Calculated properties

Task: estimate the PBE result for Hf2Ti5N7 in C2/m (C2/m order with 48% unlike pairs).
Answer: near-Fermi-level density of states (DOS, window half-width ≈ 0.4 eV) 0.430 states/eV per atom and ΔE relative to the C2/m ordered structure (52% unlike pairs) -1.670 meV/atom